Formula; Space group; Case; Method; Lattice thermal conductivity within one 100 nm grain (a) [W/(m K)]; Lattice thermal conductivity within one 100 nm grain (b) [W/(m K)]; Lattice thermal conductivity within one 100 nm grain (c) [W/(m K)]
aluminium monotelluride (AlTe); No. 194; at T = 300 K; r²SCAN+rVV10; 11; 11; 0.84
GaAl2Te3; No. 12; at T = 600 K; r²SCAN+rVV10; 0.62; 3.8; 0.86
Y2RuO6; No. 14; at T = 600 K; DFT (r2SCAN); 1.6; 1.8; 1.4
Mg2FeO4; No. 65; at T = 600 K; r²SCAN+U; 5.4; 5.4; 16
Sn2GeSi; I-42d; at 300 K; DFT (r2SCAN); 9.1; 9.1; 8.2
Al3O3N; No. 62; at T = 300 K; DFT (r2SCAN); 20; 19; 18
TlCrP2O7; No. 14; at T = 600 K; r²SCAN+U; 0.97; 0.97; 1.2
Ca2FeN2; No. 12; at T = 300 K; DFT (r2SCAN); 6.0; 6.5; 4.7